Simulation summary

HSE06 predicts that an interstitial cobalt atom in diamond-cubic germanium (at the measured lattice, charge +1, spin 1, about Td symmetry, nucleus: Ge with 4 Ge at 2.45 Å, 4.69 Å from the atom with the most spin, mean of 12 alike) (remark: the isotropic part lacks core polarization) has an isotropic ⁷³Ge hyperfine constant of -1.86 MHz and a ⁷³Ge dipolar hyperfine constant T (A∥ = a<sub>iso</sub> + 2T) of -0.16 MHz.